DFT results

We ran RPBE on r²SCAN geometries on vacancy-assisted iron migration in cubic NiAl (space group Pm-3m) (substitutional on the Al site, paired with V_Al) (remark: not checked against measurements) and found that its solute-vacancy binding energy (positive if they attract) is 0.02 eV.

When vacancy-assisted ruthenium migration in tetragonal MoSi₂ (space group I4/mmm) (substitutional on the Mo site, paired with V_Mo) is calculated with RPBE on r²SCAN geometries (remark: not checked against measurements; may not be converged with the cell's size), the solute-vacancy binding energy (positive if they attract) is 0.22 eV.

We ran PBEsol on r²SCAN geometries on vacancy-assisted cobalt migration in cubic RuAl (space group Pm-3m) (substitutional on the Ru site, paired with V_Ru) (remark: not checked against measurements) and found that its solute-vacancy binding energy (positive if they attract) is 0.00 eV.

We ran RPBE on r²SCAN geometries on Al migration by the vacancy mechanism in Ti5Si3 (space group P63/mcm) (on Ti's site, paired with a vacancy of Ti) (remark: not checked against measurements) and found that its solute-vacancy binding energy (positive if they attract) is 0.18 eV.